Crystal	Symmetry	Case	Functional	Remark	Result	experiment
Hf2OCl5	I4/mmm	-2% biaxial strain in the (001) plane	HSE06	-	density of states within about 0.2 eV of the Fermi energy 0.227 states/eV per atom	-
TaNbWMo	P-43m, cubic	-	PET-OMat-S (machine-learned potential)	-	Voigt–Reuss–Hill shear modulus 59.76 GPa; Young's modulus E in the Hill approximation 164.7 GPa; maximum phonon frequency at Γ (simulation cell) 236.9 cm-1; ΔE vs. F-43m order -0.690 meV per atom; VRH Poisson's ratio 0.378; isotropic aggregate V_P 4.747 km s⁻¹	TaNbWMo (Im-3m): Young's modulus = 220 GPa (296 K, from compression stress-strain curve, compression test)
CoNi4Ru2Al4	P3m1, trigonal	under +0.75% shear between [11-20] and [1-100]	r2SCAN	-	magnetization M 0.32 μB/atom	-
O3-lithium chromium oxide	-	[0001] axis strained uniaxially by -0.8%	HSE03	not the ground state	magnetization M 0.75 μB/atom	-
Gd2CN2O2	P-3m1, trigonal	biaxially strained by +0.75% in the (0001) plane	DD-RSH-CAM	-	magnetization M 2.00 μB/atom	-
Ba3BiAs4	Immm	-	optB88-vdW	-	atomic volume 34.9 Å3/atom	-
C10H6O6	C2/c, monoclinic	P = 6 GPa	optB88-vdW	-	m_e* 2.01 m_0	-
Ca5P8	C2/m, monoclinic	biaxially strained by -1% in the (001) plane	MVS	doubtful	m_e* 0.48 m_0	-
Au2N2C2SO	Pm	-	LDA	-	computed bandgap 1.58 eV	-
cadmium sulfide (CdS)	R3m, rhombohedral	[1-100] axis strained uniaxially by -3%	LDA	-	harmonic average of the effective mass of holes over crystal directions 0.326 m_0; E_strain 3.216 meV per atom; applied uniaxial stress (σ > 0 for tension) -1.396 GPa	unstrained CdS (wurtzite, zincblende): hole mass = 0.8 m_e (300 K)
BaRu3Cu2	P6/mmm, hexagonal	-	MACE-MPA-0 (machine-learned potential)	-	bulk modulus K 111 GPa	-
Ba2PtNi3	R-3m	+1% uniaxial strain along [0001]	r2SCAN	-	mean lateral strain ε_lat -0.365 %	-